Compound  Symmetry  Case  Method  Remark  Result  measured
MgNiSi  Imma  no spin  r²SCAN  -  volume 13.3 Å³ per atom  -
BaLu$_{2}$S$_{4}$  Amm2, no. 38  -  r²SCAN+rVV10  the crystal is unstable  energy to give off solid S 3.11 eV per S atom  -
Nb$_{2}$FeB$_{2}$  P4/mbm, no. 127  -  r²SCAN  -  formation energy -0.66 eV per atom  -
BeF2  P61  -  r²SCAN  -  formation energy -3.49 eV per atom  BeF2 (phase not stated): formation enthalpy = -1026.8 kJ/mol (298 K)
Be3N2  P63/mmc  -  r²SCAN  -  bulk modulus 223 GPa; shear modulus 189 GPa; Young's modulus 442 GPa  -
MgZnS$_{2}$  R-3m, no. 166  -  r²SCAN+rVV10  -  computed band gap 1.73 eV  -
CsBaTa2S6  P21/m  -  r²SCAN  -  density 5.27 g/cm³; energy above competing phases -1 meV/atom; cohesive energy 5.23 eV/atom; states at Fermi level 0.09 per eV per atom  -
Ti$_{3}$HgN  Pm-3m, no. 221  -  GGA-PBE  -  largest atomic moment 0.18 μB; magnetisation 0.13 T; size of the spin polarisation at Fermi level 3 %; lead of parallel spins over the best other order 0.0 meV per magnetic atom  -
SrCuAs  P63/mmc  -  r²SCAN  -  formation energy -0.94 eV per atom  -
V4TcAs4  I4/m  -  r²SCAN  -  magnetic moment 0.00 μB per atom  -
Eu$_{2}$AlGe$_{2}$  P4/mbm, no. 127  -  r²SCAN  -  density 6.74 g/cm³; energy above competing phases 72 meV/atom; cohesive energy 3.78 eV/atom; states at Fermi level 0.88 per eV per atom  -
YCu$_{2}$  Fmmm, no. 69  without spin polarization  r²SCAN  -  density 6.67 g/cm³; cohesive energy 4.21 eV/atom; states at Fermi level 0.527 per eV per atom  -
TlInO$_{2}$Cl$_{2}$  Pmm2, no. 25  species: O2, start: crystal  r²SCAN+rVV10  -  mass that the first step gives off as O2 1.9 %  -
iron(II) orthosilicate (Fe$_{2}$SiO$_{4}$)  R3m, no. 160  -  r²SCAN  -  largest atomic moment 3.54 μB; magnetisation 1.36 T; lead of parallel spins over the best other order 6 meV per magnetic atom  Fe2SiO4 (fayalite, Pnma): ordered moment = 4 μB (for Fe, 10 K, M2 site, neutron diffraction)
inverse trirutile Mn$_{2}$TeO$_{6}$  P4$_{2}$/mnm, no. 136  -  r²SCAN  -  volume 10.8 Å³ per atom  -
CsF3  Pnnm  -  HSE  -  computed least direct gap 4.27 eV  -
TaMoO$_{4}$  P-1, no. 2  -  r²SCAN  -  formation energy -2.57 eV per atom  -
CaBeSiO$_{4}$  P6$_{3}$, no. 173  -  r²SCAN  -  volume 11.1 Å³ per atom  -
Li2AgF6  P42/mnm  -  r²SCAN  -  computed least direct gap 0.68 eV  -
NdReB$_{2}$O$_{8}$  P-1, no. 2  -  r²SCAN+rVV10  4f levels left out  computed least direct gap 4.61 eV  -
LaAg4Sb2  R-3m  no spin  r²SCAN  -  shear modulus 22 GPa; Young's modulus 60 GPa  -
ZnCo$_{3}$S$_{4}$  I-42m, no. 121  -  r²SCAN  -  volume 18.4 Å³ per atom  -
K$_{4}$Li$_{2}$Pr$_{4}$Bi$_{5}$  P-3m1, no. 164  -  GGA-PBEsol  -  energy to lift an f electron into the empty bands, in the Hubbard-I limit 4.4 eV  -
Li$_{5}$BiI$_{2}$  R3m, no. 160  -  r²SCAN+rVV10  -  magnetic moment 0.00 μB per atom  -